| compound | symmetry | case | theory | result | lab value |
|---|---|---|---|---|---|
| Sb2Se3 | Pnma, orthorhombic | biaxially strained by +2% in the (100) plane, cell otherwise fixed | PBE0@PBE | calculated band gap 1.92 eV | unstrained Sb2Se3 (orthorhombic, Pnma): band gap = 1.2 eV (0 K, approximate) |
| ZrTa5C6 | P2/m | - | PET-OMAD-S (machine-learned potential) | shear modulus (Hill average) 157.8 GPa; Young's modulus (Hill average) 401.1 GPa | - |